Simulation summary

At the PET-OMat-S (machine-learned potential) level, Ti_Zr (site 2 of 2) in Zr4LaSe8 (R-3m) (1 out of 16) shows a substitution energy E_sub of 0.74 eV.
According to r2SCAN, Sb_Se (next to 2 Bi, 1 La and 3 Li) in BiLaLi2Se4 (P2/m) (1 out of 16) has a substitution energy E_sub of 2.36 eV.
According to PET-MAD-S 1.6 (machine-learned potential), Bi substituting for Mo in MoP (P3m1) (1 in 18) has a substitution energy E_sub of 5.63 eV.
According to PBEsol, As_Se (site 2 of 3) in Zn2HgSe3 (Cc) (1 out of 18) has a substitution energy E_sub of 1.67 eV.
At the MACE-MPA-0+D3(BJ) (machine-learned potential) level, Hf_In (site 1 of 2) in Al3GaIn2P6 (P3m1) (1 out of 6) shows a substitution energy E_sub of -0.31 eV.
At the r²SCAN+rVV10 level, Hg_In (site 3 of 4) in AlGa2In4P7 (R3m) (1 out of 12) shows a substitution energy E_sub of 1.74 eV.
At the HSE06 level, Cu_Au in AuSr2 (I4/mcm) (1 out of 8) (remark: doubtful: it includes the strain energy of another functional's geometry) shows a substitution energy E_sub of 1.51 eV.
According to LDA, Ag_Pd in Cu2Pd6B (Fm-3m) (1 out of 24) (remark: doubtful: it includes the strain energy of another functional's geometry) has a substitution energy E_sub of 0.40 eV.